{"compound": "LaCo2GaC", "space_group": "Cmcm", "method": "r2SCAN", "mean Bader charge (La) [e]": 1.62, "mean Bader charge (Co) [e]": -0.11, "mean Bader charge (Ga) [e]": -0.22, "mean Bader charge (C) [e]": -1.18}
{"compound": "monoclinic Pd8SnP2", "space_group": "No. 12", "method": "r2SCAN", "mean Bader charge (Pd) [e]": -0.11, "mean Bader charge (Sn) [e]": 0.76, "mean Bader charge (P) [e]": 0.06}
{"compound": "LaPdF6", "space_group": "Fm-3m", "method": "r2SCAN", "mean Bader charge (La) [e]": 2.40, "mean Bader charge (Pd) [e]": 1.70, "mean Bader charge (F) [e]": -0.68}
{"compound": "monoclinic BaGaAl", "space_group": "No. 5", "method": "r2SCAN", "mean Bader charge (Ba) [e]": 1.18, "mean Bader charge (Ga) [e]": -1.27, "mean Bader charge (Al) [e]": 0.10}
{"compound": "rhombohedral Sc6Mg7", "space_group": "No. 166", "method": "r2SCAN", "mean Bader charge (Sc) [e]": 0.74}
{"compound": "orthorhombic TiV6W", "space_group": "No. 38", "method": "r2SCAN", "mean Bader charge (Ti) [e]": 0.95, "mean Bader charge (V) [e]": 0.12, "mean Bader charge (W) [e]": -1.66}
{"compound": "monoclinic C13H10ClI2N", "space_group": "No. 15", "method": "r2SCAN+rVV10", "mean Bader charge (C) [e]": 0.06, "mean Bader charge (H) [e]": 0.14, "mean Bader charge (N) [e]": -1.37, "mean Bader charge (I) [e]": -0.06, "mean Bader charge (Cl) [e]": -0.64}
{"compound": "Y4Ni2InSn4", "space_group": "C2/m", "method": "r2SCAN", "mean Bader charge (Y) [e]": 1.58, "mean Bader charge (Ni) [e]": -0.73, "mean Bader charge (In) [e]": -0.69, "mean Bader charge (Sn) [e]": -1.04}
{"compound": "trigonal Ni2GaTe3", "space_group": "No. 164", "method": "r2SCAN+rVV10", "mean Bader charge (Ni) [e]": -0.07, "mean Bader charge (Ga) [e]": 0.38, "mean Bader charge (Te) [e]": -0.08}
{"compound": "monoclinic Rb2Np2SnSe6", "space_group": "No. 12", "method": "r2SCAN+rVV10", "mean Bader charge (Rb) [e]": 0.81, "mean Bader charge (Np) [e]": 1.91, "mean Bader charge (Sn) [e]": 0.96, "mean Bader charge (Se) [e]": -1.07}
{"compound": "triclinic AgHgI2", "space_group": "No. 2", "method": "r2SCAN+rVV10", "mean Bader charge (Ag) [e]": 0.31, "mean Bader charge (Hg) [e]": 0.30, "mean Bader charge (I) [e]": -0.30}
{"compound": "tetragonal C4H6AgN3", "space_group": "No. 122", "method": "r2SCAN+rVV10", "mean Bader charge (Ag) [e]": 0.56, "mean Bader charge (C) [e]": 0.53, "mean Bader charge (N) [e]": -0.97, "mean Bader charge (H) [e]": 0.04}